First-principles data

B2 ScCd [Pm-3m] by r2SCAN => modulus of elasticity in shear 36.7 GPa, Young's modulus 94 GPa
TaIrSi [F-43m, no. 216] by HSE06 => calculated Eg^dir 2.24 eV
ThOSe [P213] by PBE => E_form -2.86 eV atom⁻¹
GeTa2Te4 [P21/c, no. 14] by r2SCAN => crystallographic density Dx 8.04 g cm⁻³, decomposition energy (negative if stable) -64 meV per atom, cohesive energy (E_coh) 4.55 eV atom⁻¹, DOS at EF 0.03 per eV per atom